Calculated properties

compound	symmetry	method	result
SrCu2Sn2	C2/m, No. 12	r²SCAN	interband ε2 (3 eV) 15; interband ε2 (5 eV) 6.4
La3Ni2In7	Cmmm, No. 65	r²SCAN	absorption of a small sphere in water (400 to 700 nm) 19 μm²/μm³; absorption of a small sphere in water (700 to 1350 nm) 5.6 μm²/μm³
HfRhPtZn	F-43m, No. 216	r²SCAN	electrons per atom (filled shells, Hf 5d) 3.0; band centre from the Fermi level (filled shells, Hf 5d) -3.61 eV; electrons per atom (filled shells, Rh 4d) 8.5; band centre from the Fermi level (filled shells, Rh 4d) -2.83 eV; electrons per atom (filled shells, Pt 5d) 9.0; band centre from the Fermi level (filled shells, Pt 5d) -4.28 eV
Cu2GaAlSe4	I-4	GW (G0W0@r²SCAN)	quasiparticle weight at valence top 0.71; quasiparticle weight at conduction bottom 0.79
Pd2ZnIn2	Immm	r²SCAN	volume 18 Å³ per atom
NpBe2Si2	P4/nmm, No. 129	r²SCAN	resistivity times mean free path along worst axis 40.2 ×10⁻¹⁶ Ω m²; spin polarisation of current -17 %
Zr2Co3Si4	Cmce, No. 64	r²SCAN	plasma frequency 2.90 eV; rms Fermi velocity 3.11 ×10⁵ m/s; resistivity times mean free path 20.9 ×10⁻¹⁶ Ω m²; lowest plasma frequency 2.31 eV; highest plasma frequency 3.76 eV; resistivity times mean free path along best axis 13.9 ×10⁻¹⁶ Ω m²
PtSn2	Pnnm, No. 58	r²SCAN	mean interband ε2 from 800 to 2500 nm 24